Simulation summary

PET-OMAD-S (machine-learned potential) gives YZnIn2 (space group No. 129) a min. optical phonon freq. at Γ (imag. as negative) of 44.69 cm^-1. CAM-B3LYP gives KBaP (space group No. 216) a min. optical phonon freq. at Γ (imag. as negative) of 118.0 cm^-1. DFT (LDA) predicts that AuLi4 (space group No. 87) has a min. optical phonon freq. at Γ (imag. as negative) of 183.8 cm^-1. PET-MAD-S 1.6 (machine-learned potential) gives Y4TiN5 (space group No. 87) a min. optical phonon freq. at Γ (imag. as negative) of -241.0 cm^-1. DFT (r2SCAN) predicts that Cs2AgCoCl6 (space group No. 164) has a min. optical phonon freq. at Γ (imag. as negative) of 40.44 cm^-1. DFT (r2SCAN) gives VMnCoPt (space group No. 47) (remark: doubtful) a min. optical phonon freq. at Γ (imag. as negative) of 145.2 cm^-1. SevenNet-0 (machine-learned potential) predicts that CaSF (space group No. 12) has a min. optical phonon freq. at Γ (imag. as negative) of 83.13 cm^-1. MACE-MPA-0 (machine-learned potential) gives Co4Ag3Al (space group No. 8) a min. optical phonon freq. at Γ (imag. as negative) of 66.74 cm^-1. HSE12 gives LaOs2Zn2C (space group No. 123) a min. optical phonon freq. at Γ (imag. as negative) of 101.7 cm^-1. r2SCAN+D3(BJ) predicts that C8H7BrO2 (space group No. 2) has a min. optical phonon freq. at Γ (imag. as negative) of 41.20 cm^-1. MACE-MPA-0 (machine-learned potential) gives Pb2Cu2CoO2S2 (space group No. 139) (remark: doubtful: it relaxed to a cell whose proportions differ from the given one's by over 8%) a min. optical phonon freq. at Γ (imag. as negative) of -45.22 cm^-1. PET-OMat-S (machine-learned potential) gives Ti2AgAl3 (space group No. 194) a min. optical phonon freq. at Γ (imag. as negative) of 72.06 cm^-1. DFT (PBEsol) predicts that Ba5Cd (space group No. 12) has a min. optical phonon freq. at Γ (imag. as negative) of 36.50 cm^-1. MACE-MPA-0 (machine-learned potential) predicts that Zr2Sn (space group No. 194) has a min. optical phonon freq. at Γ (imag. as negative) of 67.85 cm^-1. DFT (PBEsol) predicts that Ti2Nb4Ni9 (space group P-1) has a min. optical phonon freq. at Γ (imag. as negative) of 98.26 cm^-1. PET-MAD-S 1.6 (machine-learned potential) gives GaIn2N3 (space group No. 38) a min. optical phonon freq. at Γ (imag. as negative) of -290.1 cm^-1. DFT (PBEsol) gives Sc4BiSe3 (space group No. 139) a min. optical phonon freq. at Γ (imag. as negative) of 47.88 cm^-1. DFT (r2SCAN) gives ordered Hf0.5Zr0.5IrCoPb (space group No. 115) (remark: doubtful: it relaxed to a cell whose proportions differ from the given one's by over 8%) a min. optical phonon freq. at Γ (imag. as negative) of 55.52 cm^-1. MACE-MPA-0 (machine-learned potential) gives YCo2Mg3 (space group No. 191) a min. optical phonon freq. at Γ (imag. as negative) of 35.23 cm^-1. MACE-MPA-0 (machine-learned potential) predicts that K2O (space group Pnma) has a min. optical phonon freq. at Γ (imag. as negative) of 53.33 cm^-1. HISS gives NaNi2Ga (space group No. 194) a min. optical phonon freq. at Γ (imag. as negative) of 31.26 cm^-1. PET-OMAD-S (machine-learned potential) predicts that InAs4Al2N7 (space group No. 160) has a min. optical phonon freq. at Γ (imag. as negative) of -30.01 cm^-1. PET-OMAD-S (machine-learned potential) predicts that Hf5SnN8 (space group F-43m) has a min. optical phonon freq. at Γ (imag. as negative) of 70.26 cm^-1. PET-OMat-S (machine-learned potential) predicts that Ga2Al5Bi7 (space group No. 160) has a min. optical phonon freq. at Γ (imag. as negative) of 19.15 cm^-1. PET-MAD-S 1.6 (machine-learned potential) predicts that LuGe3 (space group No. 63) has a min. optical phonon freq. at Γ (imag. as negative) of 23.60 cm^-1. DFT (r2SCAN) predicts that CrFe5Pd2 (space group No. 139) (remark: doubtful) has a min. optical phonon freq. at Γ (imag. as negative) of 104.5 cm^-1. MACE-MPA-0 (machine-learned potential) predicts that PtCu5Al6 (space group No. 65) (remark: doubtful: it relaxed to a cell whose proportions differ from the given one's by over 8%) has a min. optical phonon freq. at Γ (imag. as negative) of -65.72 cm^-1. DFT (PBEsol) predicts that YTa7O19 (space group P-6c2) (+0.5% biaxial strain in the (0001) plane) has a min. optical phonon freq. at Γ (imag. as negative) of 40.50 cm^-1, a ⟨ε∞⟩ of 5.557, a n_avg (long-wavelength limit, mean over directions) of 2.357 and a Δn (ne − no) of 0.071. HSE06+D3(BJ) gives C2H7N3O2 (space group No. 2) a min. optical phonon freq. at Γ (imag. as negative) of 66.81 cm^-1. PET-OMAD-S (machine-learned potential) predicts that Rh3Zn2As (space group No. 164) has a min. optical phonon freq. at Γ (imag. as negative) of 115.7 cm^-1. DFT (LDA) predicts that Re3Si (space group No. 225) has a min. optical phonon freq. at Γ (imag. as negative) of 137.4 cm^-1. HSE12s predicts that Ti5Ir3 (space group Im-3m) has a min. optical phonon freq. at Γ (imag. as negative) of 124.5 cm^-1.